compound & symmetry & system & functional & median mean free path of heat carriers [nm] & median group speed of heat-conducting phonon modes [km s⁻¹] & median lifetime of heat-carrying phonons [ps] \\
\hline
VO2 & C2/c & T/K = 300 & r2SCAN+U & 40 & 3.5 & 10 \\
Pd3P2Se6S2 & P-3m1 & at 600 K & r2SCAN+rVV10 & 17 & 1.4 & 11 \\
NdYbS3 & Cmcm & at 300 K & r2SCAN & 19 & 2.1 & 9.5 \\
K2Ca3Si3O10 & C2/c & T/K = 300 & r2SCAN & 3.8 & 2.9 & 1.4 \\
pyrochlore Tb2Sn2O7 & - & T/K = 300 & r2SCAN & 39 & 3.3 & 10 \\
SrBiO2Br & Cmcm & T/K = 600 & r2SCAN & 6.5 & 1.9 & 3.8 \\
chalcopyrite ZnSiN2 & - & T/K = 600 & r2SCAN & 200 & 4.9 & 32 \\
ZrGeTe4 & Cmc21 & T/K = 600 & r2SCAN+rVV10 & 24 & 1.6 & 14 \\
Zn3WN4 & I-42m & at 300 K & r2SCAN & 180 & 2.9 & 47 \\
GeTeSe & C2/m & at 300 K & r2SCAN+rVV10 & 11 & 2.0 & 3.8 \\
La2O3 & R-3c & at 300 K & r2SCAN & 49 & 2.4 & 16 \\
CuAu-ordered CuAlS2 & - & T/K = 600 & r2SCAN & 65 & 3.1 & 17 \\
SrBi3CuS6 & Pmc21 & T/K = 300 & r2SCAN & 21 & 1.6 & 12 \\
La2Se3 & P21/m & T/K = 300 & r2SCAN+rVV10 & 17 & 1.9 & 9.5 \\
AgAlSnSe4 & I-4 & at 600 K & r2SCAN+rVV10 & 26 & 1.6 & 14 \\
LiVCl4 & P-1 & at 300 K & r2SCAN+U+rVV10 & 10 & 2.4 & 3.6 \\
SrYAgSe2S & Cmcm & T/K = 600 & r2SCAN & 6.7 & 2.0 & 3.3 \\
GeSeS & P21/c & at 600 K & r2SCAN+rVV10 & 13 & 1.6 & 7.4 \\
CaTiF5 & C2/c & at 300 K & r2SCAN+U & 1.8 & 3.0 & 0.69 \\
Rh2O3(II)-type In2O3 & - & T/K = 300 & r2SCAN & 87 & 3.0 & 28 \\
NaLiS & P4/nmm & at 600 K & r2SCAN & 4.1 & 3.2 & 1.2 \\
Se2S & C2 & T/K = 600 & r2SCAN+rVV10 & 4.8 & 1.9 & 2.2 \\
RbLaSeS & R3m & T/K = 300 & r2SCAN+rVV10 & 20 & 1.8 & 11 \\
KYGeS4 & P21 & at 300 K & r2SCAN+rVV10 & 16 & 2.3 & 6.3 \\